Relaxed structures from a DFT study of the reaction SiHCl3* → SiCl3* + H* on Si-terminated tetragonal MoSi2(112) precovered with 3.6 (Cp) per nm²

They can include metastable forms and reference structures, such as a clean host or a free molecule. Learned potentials proposed many of the starting structures, and made any amorphous part.

A slab (C30H30Mo32Si80), relaxed in rev-vdW-DF2 with the first 64 atoms held:
172
Lattice="12.8556 0 0 -0.0108 12.8556 0 0 0 27.5" pbc="T T F"
Si 0.033 0.033 6
Si 6.461 0.033 6
Si 3.244 3.247 6
Si 9.672 3.247 6
Si 0.028 6.461 6
Si 6.456 6.461 6
Si 3.239 9.675 6
Si 9.667 9.675 6
Si 4.03 0.817 6.673
Si 10.458 0.817 6.673
Si 0.814 4.031 6.673
Si 7.242 4.031 6.673
Si 4.025 7.245 6.673
Si 10.453 7.245 6.673
Si 0.808 10.459 6.673
Si 7.236 10.459 6.673
Mo 1.63 1.631 7.321
Mo 8.058 1.631 7.321
Mo 4.841 4.845 7.321
Mo 11.269 4.845 7.321
Mo 1.624 8.059 7.321
Mo 8.052 8.059 7.321
Mo 4.836 11.273 7.321
Mo 11.263 11.273 7.321
Si 5.657 2.445 7.968
Si 12.085 2.445 7.968
Si 2.44 5.659 7.968
Si 8.868 5.659 7.968
Si 5.652 8.873 7.968
Si 12.079 8.873 7.968
Si 2.435 12.087 7.968
Si 8.863 12.087 7.968
Si 0.015 0.015 8.641
Si 6.443 0.015 8.641
Si 3.226 3.229 8.641
Si 9.654 3.229 8.641
Si 0.01 6.443 8.641
Si 6.438 6.443 8.641
Si 3.221 9.657 8.641
Si 9.649 9.657 8.641
Mo 4.042 0.829 9.289
Mo 10.47 0.829 9.289
Mo 0.826 4.043 9.289
Mo 7.253 4.043 9.289
Mo 4.037 7.257 9.289
Mo 10.465 7.257 9.289
Mo 0.82 10.471 9.289
Mo 7.248 10.471 9.289
Si 1.642 1.643 9.937
Si 8.069 1.643 9.937
Si 4.853 4.857 9.937
Si 11.281 4.857 9.937
Si 1.636 8.071 9.937
Si 8.064 8.071 9.937
Si 4.847 11.285 9.937
Si 11.275 11.285 9.937
Si 5.639 2.427 10.609
Si 12.066 2.427 10.609
Si 2.422 5.641 10.609
Si 8.85 5.641 10.609
Si 5.633 8.855 10.609
Si 12.061 8.855 10.609
Si 2.417 12.069 10.609
Si 8.845 12.069 10.609
Mo 6.439 0.012 11.249
Mo 3.224 3.23 11.238
Mo 0.011 6.453 11.246
Mo 0.017 0.022 11.259
Mo 9.663 3.226 11.264
Mo 6.432 6.443 11.254
Mo 3.218 9.658 11.253
Mo 9.657 9.652 11.262
Si 0.807 4.023 11.841
Si 0.805 10.455 11.847
Si 4.027 0.809 11.859
Si 10.451 0.82 11.865
Si 7.24 4.025 11.861
Si 4.021 7.241 11.861
Si 10.441 7.246 11.863
Si 7.232 10.449 11.865
Si 1.638 1.627 12.749
Si 1.638 8.053 12.739
Si 8.068 1.635 12.773
Si 4.852 4.85 12.75
Si 11.259 4.857 12.752
Si 8.055 8.063 12.782
Si 4.843 11.275 12.768
Si 11.255 11.284 12.752
Mo 5.632 2.417 13.109
Mo 2.404 5.619 13.146
Mo 8.835 5.631 13.131
Mo 5.624 8.844 13.132
Mo 8.835 12.06 13.122
Mo 12.05 2.417 13.177
Mo 12.045 8.839 13.177
Mo 2.405 12.057 13.167
Si 6.471 0.05 13.831
Si 3.28 3.235 13.812
Si 0.013 6.463 13.833
Si 6.458 6.472 13.843
Si 0.024 0.04 13.86
Si 9.652 3.247 13.87
Si 3.263 9.655 13.855
Si 9.65 9.676 13.861
Si 0.78 4 14.297
Si 0.788 10.404 14.303
Si 10.456 0.719 14.478
Si 4.022 0.808 14.466
Si 7.156 4.02 14.459
Si 10.444 7.137 14.476
Si 3.986 7.207 14.461
Si 7.157 10.487 14.464
H 1.487 7.45 16.17
H 5.688 4.025 16.349
H 10.857 4.687 16.319
H 10.413 11.096 16.308
C 10.282 0.517 16.398
C 6.795 4.022 16.385
C 10.464 6.935 16.418
C 3.728 7.083 16.415
H 5.826 10.061 16.385
C 6.879 10.398 16.392
H 9.181 0.599 16.483
C 4.064 0.882 16.454
H 3.199 2.981 16.616
H 3.734 5.991 16.572
C 2.428 7.772 16.612
H 7.883 8.371 16.649
H 5.099 1.1 16.738
H 7.175 1.791 16.679
C 3.037 1.907 16.704
C 11.174 5.657 16.701
H 9.388 6.896 16.65
H 3.906 11.493 16.792
C 10.743 12.014 16.791
C 3.419 12.465 16.845
C 7.378 2.808 17.012
H 7.153 6.188 16.968
C 7.784 9.393 17.009
C 1.874 1.28 17.066
H 6.548 12.547 17.066
H 0.916 1.763 17.239
C 7.379 5.141 17.157
C 4.681 7.868 17.223
C 11.236 7.955 17.166
H 10.99 9.014 17.18
C 7.086 11.615 17.213
C 2.107 12.715 17.152
C 10.982 1.428 17.339
H 10.872 2.511 17.336
H 5.73 7.623 17.355
C 2.633 8.879 17.387
H 1.348 11.97 17.382
C 12.248 5.923 17.501
H 1.874 9.609 17.669
C 12.277 7.344 17.797
C 4.027 8.932 17.775
C 11.589 12.132 17.85
H 0.118 5.193 17.863
C 8.22 3.192 18.013
C 8.222 4.64 18.102
C 8.439 9.97 18.056
C 11.729 0.682 18.198
C 8 11.348 18.187
H 0.174 7.83 18.415
H 4.475 9.698 18.409
H 12.08 11.31 18.372
H 8.811 2.527 18.641
H 9.176 9.487 18.696
H 8.823 5.221 18.803
H 8.361 12.048 18.94
H 12.344 1.065 19.013
